Q: What does optB88-vdW//rev-vdW-DF2 give for the bond scission of adsorbed SiI2 that gives SiI* and I* on copper (111) (remark: not checked against measurements)?
A: The reaction energy with each species adsorbed separately is -0.43 eV.

Q: What does transition-state theory on optB88-vdW//r2SCAN+rVV10 give for Mo(CO)6 adsorbed on a full inhibitor layer of ethanethiol (bound by EtSH + OH* → C2H5S* + H2O; 4.5 per nm²), less one molecule per cell, on amorphous Al2O3 surface bearing 7.2 OH groups per nm² (cell footprint 1.11 nm²) (remark: not checked against measurements; one patch of a glass that a learned potential made; the slab has a lower form; with estimated vibrations)?
A: The Arrhenius activation energy for molecular desorption (250 °C) is 0.72 eV, the log10 of the molecular desorption rate constant in s⁻¹ at 150 °C is 7.9, the log10 of the molecular desorption rate constant in s⁻¹ at 250 °C is 9.5 and the log10 of the molecular desorption rate constant in s⁻¹ at 350 °C is 10.6.

Task: estimate the harmonic transition-state theory on r2SCAN+rVV10//rev-vdW-DF2 result for the reaction Al(iPr-amd)I2* → AlI2* + iPr-amd* on Al-terminated θ-CuAl2(001) (iPr-amd: N,N'-diisopropylacetamidinate) (remark: the same calculation in rev-vdW-DF2 missed its lab check on barriers; the saddle has no imaginary mode on a rigid slab; the surface itself rearranges; further bonds break past the saddle).
Answer: log₁₀ of the forward rate constant k_f (s⁻¹) at 200 °C -2.8, log₁₀ of the forward rate constant k_f (s⁻¹) at 300 °C 0.1, log₁₀ of the forward rate constant k_f (s⁻¹) at 400 °C 2.1, lg(k_rev/s⁻¹) at 300 °C, site-normalised, unit coverages -3.3 and log10 of the reaction probability per incident gas molecule at 300 °C -8.7

Task: estimate the r²SCAN result for an O atom (neighbours Ga at 1.80 Å (which has 4 O), Zn at 1.98 Å (4 O), In at 2.06 Å (3 O); 1.76 Å from the defect) at an O vacancy (charge +1; the missing O was bonded to 3 In and 1 Ga; nearest metals Ga at 2.2 Å, In at 2.3 Å, In at 2.4 Å, In at 2.8 Å and In at 3.0 Å) in InGaZnO4 (amorphous, low density, 5.53 g/cm³) (remark: not checked against measurements; a learned potential made the glass; this form is never the stable one in HSE06).
Answer: ¹⁷O isotropic hyperfine coupling constant -31.6 MHz, oxygen-17 principal hyperfine parameter A of smallest magnitude -19.0 MHz, intermediate-magnitude principal value of the ¹⁷O hyperfine tensor -19.3 MHz and largest-magnitude ¹⁷O A-tensor principal component -56.5 MHz

Task: estimate the r2SCAN+rVV10 result for AlN(0001) with 75% of the surface Al atoms terminated by NH2 and 25% by NH3, after adsorption of 1.0 HF/nm² (simulation cell with a 1.00 nm² cross-section parallel to the surface) (remark: the polar slab has an unscreened field).
Answer: average Bader charge on added F atoms coordinated to 1 Al -0.91 e and d_F-Al (avg.), added F bound to 1 Al 1.712 Å

Task: estimate the r²SCAN result for slip by 1/2[1-10] on (111) in BN (F-43m) (in the glide set).
Answer: slip vector magnitude 2.552 Å

Q: What does harmonic transition-state theory on RPBE//rev-vdW-DF2 give for the reaction Ir(EtCp)* + H* → Ir* + EtCpH* on Al/Ir-terminated IrAl(110) (EtCpH: 1-ethylcyclopentadiene) (remark: a much lower path may exist; DFT didn't follow the whole path)?
A: The 200 °C forward rate constant per site at unit coverages, log10(k/s⁻¹) is -14.2, the 300 °C forward rate constant per site at unit coverages, log10(k/s⁻¹) is -9.7, the 400 °C forward rate constant per site at unit coverages, log10(k/s⁻¹) is -6.5 and the lg(k_rev/s⁻¹) at 300 °C, site-normalised, unit coverages is 5.1.

Task: estimate the HSE06 result for the (As_C + H_i) complex in cubic carbon (C) (Fd-3m) (lowest-energy configuration for each charge state).
Answer: change in defect formation energy at -1.5% volumetric strain under hydrostatic deformation, charge state 0 620 meV, change in defect formation energy at +1.5% volumetric strain under hydrostatic deformation, charge state 0 -605 meV, change in defect formation energy at -2% biaxial strain in the (001) plane, most favorable orientation, charge state 0 1463 meV, change in defect formation energy at +2% biaxial strain in the (001) plane, most favorable orientation, charge state 0 -1413 meV, change in defect formation energy at -1% strain under uniaxial stress along [110] for charge state 0, most favorable orientation 306 meV and change in defect formation energy at +1% strain under uniaxial stress along [110] for charge state 0, most favorable orientation -409 meV

Q: What does LAK on r2SCAN geometries give for an O atom (bonded to 2 Ga and 1 Zn at 1.81 to 1.99 Å) in In-Ga-Zn oxide (amorphous, 1:3:6 metal atomic ratio) (non-defective cell, melt-quench realization 4) (remark: such values missed their lab check; a learned potential made the glass)?
A: The ¹⁷O NMR quadrupolar coupling parameter C_Q is 4.82 MHz.

Q: What does G0W0@r2SCAN + r2SCAN relaxation energies give for interstitial Co in ZrO2 (Pca21) (remark: a lower state may be missing; less sure for a partly filled d or f shell; the host's gap may be too narrow; not converged with the cell's size; not checked against measurements)?
A: The (2+/3+) charge transition level above the VBM is 1.94 eV and the (-/0) charge transition level above the VBM is 4.65 eV.

Task: estimate the r2SCAN+rVV10 result for a cell of 16 MgO formula units in the NaCl structure with 4 Be substituting for Mg (one quasi-random cell, (001) film clamped to the lattice of VN, space group P1, pseudocubic axes a ≤ b) (remark: not checked against measurements; includes local shifts around the defects).
Answer: mean Mg polar displacement ⟨u_a⟩ 0.038 Å, average Mg polar off-centering along b 0.043 Å, c component of the average Mg polar displacement 0.082 Å and ionic polarization calculated from formal charges 50.8 μC cm⁻²

Q: What does PBEsol on rescaled r2SCAN geometries give for a freestanding [110]-oriented nanowire, 1.28 nm in diameter, of tetragonal tantalum arsenide (TaAs) (I4_1md) (36 atoms per unit cell, composition Ta18As18) (remark: this method missed its lab check on elements' work functions; partly reconstructed from the ideal cut)?
A: The workfunction ϕ is 4.49 eV.

Task: estimate the r2SCAN on r2SCAN+rVV10 geometries result for a surface O atom (bonded to Si, and to C of the adsorbate; 2.3 Å below the adsorbate-free surface's top heavy atom) beside reacted CO2 (inserted into a surface Si-O bond) on amorphous SiO2 with 4.1 OH per nm² (coverage 0.69 per nm²) (remark: one small patch, and a learned potential made the glass; the surface is metastable, as it has a lower form; other products may be lower).
Answer: net Bader charge of the oxygen atom in the ground state -1.38 e and QTAIM charge of O in the presence of the core hole, including the hole's charge -0.78 e

Task: estimate the transition-state theory on optB88-vdW//r2SCAN+rVV10 result for tetrakis(dimethylamido)hafnium adsorbed on a full inhibitor layer of hexanethiol (bound by HexSH → C6H13S* + ½ H2; 5.7 per nm²) on pristine Ru(0001) (1.57 nm² supercell, gas pressure 10 Pa) (remark: not checked against measurements; with estimated vibrations).
Answer: common logarithm of the fraction of sites occupied by the intact molecule at equilibrium at 250 °C, disregarding reactions -9.6

Q: What does r2SCAN+rVV10 give for a 3-monolayer-thick MoSe2 film stacked as AbA CaC AbA (atomic planes listed from the bottom, A/B/C for anions and a/b/c for cations) (remark: not checked against measurements)?
A: The theoretical band gap is 1.21 eV.

Task: estimate the LAK on r2SCAN geometries result for an O atom (bonded to 3 In; 3.07 Å from the defect) at an O vacancy holding one H (charge -1; as H on metal; the missing O was bonded to 4 In; nearest metals In at 2.2 Å, In at 2.4 Å, In at 2.5 Å, In at 2.6 Å and In at 2.6 Å) in In-Ga-Zn oxide (amorphous, 10:1:1 metal atomic ratio) (remark: such values missed their lab check; a learned potential made the glass; it may ionize in a larger cell; metals trap two of the electrons, and in HSE06 such forms are almost never as stable as charge +1).
Answer: ¹⁷O NMR quadrupolar coupling parameter C_Q 4.42 MHz

Task: estimate the HSE06 on r2SCAN geometries result for a Zn atom (bonded to 4 O; 3.27 Å from the defect) at an O vacancy holding one H (charge +1; as H on metal; the missing O was bonded to 2 Ga and 1 Zn; nearest metals Ga at 1.7 Å, Zn at 2.9 Å, Ga at 3.0 Å, Zn at 3.4 Å and Zn at 3.4 Å) in amorphous GaZnO_x (Ga/Zn = 1/2) (remark: such values missed their lab check; a learned potential made the glass).
Answer: ⁶⁷Zn C_Q 17.8 MHz

Q: What does scalar-relativistic r2SCAN give for a two-atom system of uncharged Nb and Os in free space (stationary Os atom bombarded by Nb at the stated lab energy, classical treatment, repulsive wall only, lowest state found) (remark: not checked against measurements)?
A: The S_n at 149 eV is 308 eV Å², the S_n at 447 eV is 636 eV Å², the S_n at 1488 eV is 1270 eV Å² and the S_n at 4465 eV is 2130 eV Å².

Q: What does ωB97M-V//r2SCAN+rVV10 give for GaMe3 adsorbed on Si0.5Ge0.5(100)-(2×1), with one Cl on each dimer atom (adsorbed without dissociation, 0.82/nm²) (remark: not checked against measurements; one random arrangement of the alloy; at best metastable, as a reacted form is lower in r2SCAN+rVV10)?
A: The E_ad (negative values indicate attraction to the surface) is -0.41 eV.

Q: What does a collision-limit estimate on r2SCAN-D4//PBE0-D3(BJ) give for the gas-phase reaction Ti(nPr)Cl3 → TiCl3 + nPr (remark: not checked against measurements)?
A: The upper-bound log10 k(p→∞) at 200 °C, with k in s⁻¹ is -4.1, the upper-bound log10 k(p→∞) at 300 °C, with k in s⁻¹ is 0.0 and the upper-bound log10 k(p→∞) at 400 °C, with k in s⁻¹ is 2.9.

Q: What does LAK with a full core hole on r2SCAN geometries give for an O atom (neighbours Ga at 1.83 Å (which has 4 O), Zn at 1.92 Å (4 O), In at 2.17 Å (5 O), In at 2.63 Å (6 O); 2.9 Å from the defect) at an O vacancy (charge +2; the missing O was bonded to 2 In and 1 Ga; nearest metals In at 2.3 Å, Ga at 2.4 Å, In at 2.4 Å, In at 2.7 Å and Ga at 3.5 Å) in In-Ga-Zn oxide (amorphous, 2:1:1 metal atomic ratio) (remark: such values missed their lab check; a learned potential made the glass; includes a lasting rearrangement of the glass)?
A: The chemical shift of the O K absorption edge onset vs. the same atom with the defect absent is 0.14 eV and the centre-of-gravity shift of the O K-edge absorption spectrum with respect to the same atom in the defect-free cell is -0.30 eV.

Task: estimate the B2GP-PLYP-D3(BJ)//ωB97X-D3(BJ) result for the gas-phase dissociative electron attachment e⁻ + Mg(iPr-amd)2 → Mg(iPr-amd) + iPr-amd⁻ (iPr-amd: N,N'-diisopropylacetamidinato) (remark: not checked against measurements).
Answer: thermochemical reaction threshold ΔE(0 K) 2.76 eV

Task: estimate the a collision-limit estimate on PBE0-D3(BJ) result for the gas-phase reaction SnCl(NH2)3 → Sn(NH2)3 + Cl (remark: not checked against measurements).
Answer: upper-bound log10 k(p→∞) at 200 °C, with k in s⁻¹ -24.8, upper-bound log10 k(p→∞) at 300 °C, with k in s⁻¹ -17.5 and upper-bound log10 k(p→∞) at 400 °C, with k in s⁻¹ -12.4

Task: estimate the ωB97M-V//PBE0-D3(BJ) result for the gas-phase reaction Al(MeCp)(CH3)2 → AlH(CH3)2 + cyclo[C(CH2)CHCHCHCH] (remark: this method missed its lab check on main-group barriers; the saddle lies below the separated products; a bond opens before this saddle, over an unknown barrier).
Answer: ΔH‡(298 K), single step 190.9 kJ/mol